{"compound": "rhombohedral cesium potassium zinc antimonide Cs2K2ZnSb2", "space_group": "No. 166", "system": "Ge on the Sb site (Ge_Sb), 1 in 8", "method": "HSE06", "substitution energy E_sub [eV]": 1.98}
{"compound": "tetragonal CuGa2AsTe2", "space_group": "No. 119", "method": "PET-MAD-S 1.6 (machine-learned potential)", "B_0 [GPa]": 54}
{"compound": "Ti4InSnC2", "space_group": "P-6m2", "system": "Zn substituting for In, 1 in 4", "method": "r²SCAN", "mean density of states in a window of roughly ±0.4 eV centred on E_F [states/eV per atom]": 0.391}
{"compound": "strontium vanadium oxide Sr2V2O7", "system": "(110) surface slab, about 12 Å thick (on the ordered crystal's own axes)", "method": "HISS", "E_vac − E_VBM [eV]": 7.90}
{"compound": "orthorhombic NbMoPd4 intermetallic", "space_group": "No. 47", "system": "(110) slab, 6.8 Å film", "method": "PBEsol", "electron work function [eV]": 4.96}
{"compound": "hexagonal UCuGa intermetallic", "space_group": "No. 194", "method": "PBEsol+SOC", "remark": "doubtful", "calculated band gap E_g [eV]": 0.00}
{"compound": "Fe3Sn", "space_group": "P63/mmc", "method": "PBEsol+DMFT", "largest long-lived d-shell local moment in the paramagnetic state [μ_B]": 1.645, "maximum instantaneous local moment of a d shell [μ_B]": 2.249, "quasiparticle mass enhancement factor m*/m_b": 4.323}
{"compound": "InCl3", "system": "sheet", "method": "r²SCAN", "E_vac − E_VBM [eV]": 8.56}
{"compound": "orthorhombic FeAl intermetallic", "space_group": "No. 74", "system": "(001) slab, 12.2 Å film", "method": "r2SCAN+rVV10", "surface energy γ [J/m²]": 1.93}
{"compound": "orthorhombic cadmium zinc oxide CdZn3O4", "space_group": "No. 25", "system": "Ni on the Zn site (Ni_Zn) (site 2 of 2), 1 in 12", "method": "HSE06", "calculated gap between the highest occupied and lowest unoccupied levels [eV]": 1.247, "net spin magnetization integrated over the cell [μ_B]": 2, "max. atomic spin moment m_s [μ_B]": 1.705}
{"compound": "tetragonal RhPt2Cu5 intermetallic", "space_group": "No. 139", "method": "HISS", "calculated band gap E_g [eV]": 0.00}
{"compound": "monoclinic CsRbHOCl(010) slab", "space_group": "No. 8", "system": "8.6 Å film", "method": "r2SCAN+D4", "E_vac − E_VBM [eV]": 3.96}
{"compound": "Ca2RuSi2", "space_group": "C2/m", "system": "(001) surface, 8.8 Å film", "method": "r²SCAN", "surface energy γ [J/m²]": 0.97}
{"compound": "rhombohedral cadmium indium oxide Cd3In2O6", "space_group": "No. 160", "method": "r2SCAN+D3(BJ)", "calculated largest spacing between adjacent energy levels near the Fermi level [eV]": 0.461, "calculated gap between the highest occupied and lowest unoccupied levels [eV]": 0.461}
{"compound": "monoclinic Ca2Fe2Ge2N", "space_group": "No. 12", "method": "BEEF-vdW", "mean density of states in a window of roughly ±0.4 eV centred on E_F [states/eV per atom]": 0.523}
{"compound": "tetragonal CaZn2GaAl intermetallic", "space_group": "No. 119", "method": "HSE06", "mean density of states in a window of roughly ±0.2 eV centred on E_F [states/eV per atom]": 0.294}
{"compound": "chalcopyrite MgSiP2", "system": "Rh on the Si site (Rh_Si), 1 in 10", "method": "HSE06", "calculated largest spacing between adjacent energy levels near the Fermi level [eV]": 0.559, "calculated gap between the highest occupied and lowest unoccupied levels [eV]": 0.330, "net spin magnetization integrated over the cell [μ_B]": 1, "max. atomic spin moment m_s [μ_B]": 0.342, "measured": "undoped MgSiP2 (chalcopyrite, I-42d): band gap = 2.03 eV (298 K, pseudodirect, E perpendicular to c, photoconductivity)"}
{"compound": "monoclinic Ba2Au6AgZn intermetallic", "space_group": "No. 12", "method": "PBEsol", "closest atom–atom distance [angstrom]": 2.491}
{"compound": "zinc-blende GaN", "space_group": "F-43m", "system": "Br substituting for N, 1 in 16", "method": "r2SCAN+D4", "remark": "doubtful: the moment doesn't fit the electron count, so bands are partly filled on this k-mesh", "net spin magnetization integrated over the cell [μ_B]": 0.518, "max. atomic spin moment m_s [μ_B]": 0.016}
{"compound": "Fe5Co3Pd2", "space_group": "P4/mmm", "method": "PET-OMat-S (machine-learned potential)", "lowest optical phonon frequency at Γ (imaginary shown as negative) [cm⁻¹]": 64.58}
{"compound": "trigonal In2Ga4P3Sb3", "space_group": "No. 156", "system": "neutral P vacancy defect (Vac_P) (next to 1 Ga and 3 In), 48-atom cell", "method": "r²SCAN", "mean radial shift ⟨Δr⟩ of the defect's first neighbours (negative if inward) [angstrom]": -0.331, "maximum host-atom displacement Δr_max [angstrom]": 0.477}
{"compound": "orthorhombic In3P2Sb(110) slab", "space_group": "No. 36", "system": "8.4 Å film", "method": "HSE06", "E_vac − E_VBM [eV]": 5.53}
{"compound": "NbRuC", "space_group": "P4/nmm", "method": "r²SCAN", "elastic constant C33 [GPa]": 514.2, "elastic constant C44 [GPa]": 154.3, "VRH Poisson's ratio": 0.252, "isotropic aggregate V_P [km/s]": 7.452, "isotropic aggregate V_S [km/s]": 4.290, "Debye temperature from elastic constants [K]": 615.0}
{"compound": "Hf3Zr3GaBi2", "space_group": "P-62m", "system": "(10-10) surface, 19.7 Å film", "method": "PET-MAD-S 1.6 (machine-learned potential)", "surface energy γ [J/m²]": 1.42}
{"compound": "orthorhombic Rb2KOCl(110) slab", "space_group": "No. 63", "system": "3.9 Å film", "method": "HSE06", "average nearest-neighbor distance [angstrom]": 2.648, "slab thickness between the outermost nuclei [angstrom]": 2.364, "closest atom–atom distance [angstrom]": 2.486}
{"compound": "monoclinic MgAu3Zn4 intermetallic", "space_group": "No. 12", "system": "(010) slab, 5.5 Å film", "method": "r²SCAN", "mean density of states in a window of roughly ±0.2 eV centred on E_F [states/eV per atom]": 0.349}
{"compound": "YNi2Cu4 intermetallic", "system": "(101) surface slab, about 8 Å thick (on the ordered crystal's own axes), with Ag for the outermost Cu", "method": "HSE06", "calculated band gap E_g [eV]": 0.00}
{"compound": "Ni6In2N", "space_group": "Fm-3m", "method": "HSE06", "mean density of states in a window of roughly ±0.4 eV centred on E_F [states/eV per atom]": 0.322}
{"compound": "tetragonal potassium niobium oxide KNbO3", "space_group": "No. 99", "system": "Eu on the K site (Eu_K), 25% Eu", "method": "optPBE-vdW", "remark": "doubtful", "net spin magnetization integrated over the cell [μ_B]": 6.542, "max. atomic spin moment m_s [μ_B]": 6.491}
{"compound": "monoclinic indium gallium aluminum phosphide In2GaAl3P6", "space_group": "No. 5", "method": "GW (G₀W₀@HSE06)", "calculated largest spacing between adjacent energy levels near the Fermi level [eV]": 2.114, "calculated gap between the highest occupied and lowest unoccupied levels [eV]": 2.114}
{"compound": "tetragonal Ti8Nb intermetallic", "space_group": "No. 139", "system": "(001) slab, 8.0 Å film", "method": "r²SCAN", "electron work function [eV]": 4.04}
{"compound": "tetragonal ytterbium rhodium silicide YbRh2Si2", "space_group": "No. 139", "system": "Cu on the Rh site (Cu_Rh), 1 in 10", "method": "HSE06", "remark": "doubtful", "mean density of states in a window of roughly ±0.4 eV centred on E_F [states/eV per atom]": 0.360}